The neutral H_i defect in rhombohedral CrTi4CN4 (R-3m) (40-atom supercell, elemental reference states) was studied in GGA-PBEsol, where its E_f equals 1.40 eV.